First-principles data

compound & system & functional & remark & result \\
\hline
unsupported (011) nanosheet comprising 7 cationic layers of orthorhombic Pbcn-Hf0.5Zr0.5O2 & indexed on a 4.9 × 5.7 × 5.2 Å cell, Hf and Zr in alternate planes, bare & r²SCAN+rVV10 & the same calculation in HSE06 missed its lab check; the k-mesh can miss a band edge & ionisation energy I from bulk Ev at the face with higher E_vac 7.94 eV; bulk-based ionization potential (IP) of the surface with lower E_vac 7.69 eV \\
unsupported (101) nanosheet comprising 7 cationic layers of orthorhombic Pbcn-HfO2 & indexed on a 4.9 × 5.7 × 5.2 Å cell, bare & one-shot HSE06 on r²SCAN+rVV10 orbitals and geometries & not checked against measurements; the k-mesh can miss a band edge & IP (surface with the higher vacuum level) 7.47 eV; ionization energy of the surface with the lower vacuum level 7.16 eV; electron affinity χ on the side with the higher vacuum level 2.05 eV; electron affinity relative to the lower of the film's two vacuum levels 1.74 eV; computed E_gap (counting any surface states) 5.42 eV \\
free-standing (011) slab of polar orthorhombic (Pca21) ZrO2 with 8 cation layers & polar axis c, with 2 × (F⁻ added on the positive face and O replaced by F on the negative face) per 38 Å² cell & HSE06 on r²SCAN+rVV10 geometries & this method missed its lab check; it may have no barrier to the lower form; only metastable; the k-mesh can miss a band edge & ionisation energy from the bulk band edge (polarisation's positive face) 6.96 eV; depth of the bulk valence band maximum below the vacuum level of the negative polar face 6.60 eV \\